Computed values

r2SCAN+D3(BJ) predicts that PSF3 in Pmn21 (under 8 GPa) has an electron effective mass of 0.72 electron masses.
PBEsol gives monoclinic CdSiO3 (ε_[010] = -1%, uniaxial) an electron effective mass of 0.37 electron masses.
PBEsol gives Pb3STe2 in Immm (under biaxial strain of +3% in the (010) plane) (remark: doubtful) an electron effective mass of 0.14 electron masses.
BEEF-vdW gives MgCuP in P4/nmm (remark: doubtful: the gap is so narrow that the bands may be inverted) an electron effective mass of 0.52 electron masses.
PBEsol gives Al3B4N7 in R3m (ε_[11-20] = -0.5%, uniaxial) (remark: doubtful) an electron effective mass of 0.42 electron masses.
WC gives B2PAs in R3m (under biaxial strain of +2.4% in the (10-10) plane) an electron effective mass of 0.30 electron masses.
rSCAN gives BeHg3S4 in P-43m (under 0.5 GPa) an electron effective mass of 0.12 electron masses.
vdW-DF2 gives SrTiF6 in R-3m an electron effective mass of 5.55 electron masses.
LDA predicts that C4MnNS5 in C2/c (under 1 GPa) has an electron effective mass of 1.99 electron masses.
r2SCAN gives Li2BaCrO4 in I-42m an electron effective mass of 1.72 electron masses.
rVV10 predicts that C8H18N2O4 in C2/m (under 2 GPa) has an electron effective mass of 2.11 electron masses.
BEEF-vdW gives Ag2CuPO4 in P1 (ε_[001] = -0.8%, uniaxial) an electron effective mass of 0.91 electron masses.
r2SCAN+D3(BJ) predicts that CCl3F in Pnma (under 6 GPa) (remark: doubtful) has an electron effective mass of 2.92 electron masses.
rev-vdW-DF2 predicts that Ga4Se3S in P63mc (uniaxial strain ∥ [1-100]: +2.4%, transverse dimensions constant) has an electron effective mass of 0.11 electron masses.
LDA gives CdSn3O4 in P4mm (on the lattice of MgSn3O4) (remark: doubtful: the gap is so narrow that the bands may be inverted) an electron effective mass of 0.84 electron masses.
LDA gives SrVAsO6 in P312 an electron effective mass of 0.98 electron masses.